Calculated properties

## tantalum nitride in #109, neutral vacancy on the Ta sublattice, 36-atom simulation cell
vdW-DF-C09 results
computed energy gap between occupied and unoccupied states: 0.000 eV

## CuNiMg$_4$(101) slab in #124, 6.0 Å thick film
r2SCAN results
vacuum work function: 3.77 eV

## Ir$_6$Ta$_7$(10$\bar{1}$1) slab in #166, 13.4 Å thick film
r2SCAN results
electronic DOS in a window of about ±0.2 eV centered on the Fermi energy: 0.912 states/eV per atom

## Zn$_4$SrGe$_3$ in #123, neutral native Zn interstitial, 32-atom simulation cell
PBEsol results
electronic DOS in a window of about ±0.4 eV centered on the Fermi energy: 0.237 states/eV per atom